First-principles data

We ran r2SCAN+rVV10 with HSE06 band edges on I4/mmm Ba4As2O(001) on P4/nmm WO3(001) and found that its barrier height for holes going from Ba<sub>4</sub>As<sub>2</sub>O to WO<sub>3</sub> is 2.33 eV and its barrier height for electrons going from WO<sub>3</sub> to Ba<sub>4</sub>As<sub>2</sub>O is 1.80 eV.

When cubic Ir (110) on top of orthorhombic KAuO<sub>2</sub> (001), coincidence cell 4 is calculated with r2SCAN+rVV10 with HSE06 band edges (remark: this method failed a lab check: a barrier's change between two metals on one substrate), the electron injection barrier is 2.00 eV and the hole injection barrier is 0.900 eV.